GGA-PBEsol predicts that F₆InVZn [P312] (ferromagnetic (10-11) planes stacked antiferromagnetically) has a magnetic moment per atom of 0.00 μB/atom. optB88-vdW gives Bi4Se7S [Cm] (-2.4% uniaxial strain along [010]) (remark: doubtful: the differences between the cells may be largely numerical noise or rounding) an effective mass of electrons of 0.21 m0. GGA-PBEsol gives CaIrPtSn₄Sr [Amm2] (+1% equibiaxial strain in (001)) an electronic DOS in a window of about ±0.2 eV centered on the Fermi energy of 0.388 states/eV per atom, a strain energy of 2.486 meV atom⁻¹ and a mean in-plane normal stress in the tension-positive convention of 1.658 GPa. LDA gives Zr3NbAl2C2 [P3m1] (+2% biaxial strain in the (0001) plane) an electronic DOS in a window of about ±0.2 eV centered on the Fermi energy of 0.387 states/eV per atom. GGA-PBEsol predicts that In₄V₅ [I4/mmm] has a V/N of 16.5 Å^3/atom. HSEsol predicts that MoTi₂V₃ [R-3m] has a V/N of 14.6 Å^3/atom. r²SCAN predicts that W2Se [C2/m] has an electronic DOS in a window of about ±0.4 eV centered on the Fermi energy of 0.528 states/eV per atom. OFR2 predicts that Co₂HfNiSi₅ [P3m1] has an electronic DOS in a window of about ±0.2 eV centered on the Fermi energy of 0.378 states/eV per atom. r²SCAN gives Cu2ZnSnS4 [Pmc21] a density of 4.578 g cm⁻³, an average nearest-neighbor distance ⟨dNN⟩ of 2.303 Å, a lattice parameter a of 7.616 Å, a b-axis length of 6.620 Å and a cell length c of 6.323 Å. Experiment gives Cu2ZnSnS4 (I-4) a density of 4.404 g/cm³ (single crystal). GGA-PBEsol predicts that Cs2InH4F [P4/mmm] has an effective mass of electrons of 0.46 m0. WC predicts that CaCu₃O₄ [Cmmm] has an electronic DOS in a window of about ±0.2 eV centered on the Fermi energy of 0.373 states/eV per atom and a largest on-site spin moment of 0.000 μB. sX-LDA predicts that HfPbS₃ [R3c] has a theoretical direct gap Eg,dir of 1.638 eV.